At the MS-B86bl level, tetragonal LuMn2Al5 (I4/mmm, no. 139) shows an electronic density of states near the Fermi level (within about 0.4 eV) of 0.409 states/eV per atom and a largest on-site spin moment of 2.813 μ_B.

At the DFT (r2SCAN) level, wurtzite InN ((0001)-plane biaxial strain: +0.75%) shows a relative change in the (0001) interplanar spacing of -0.596 %.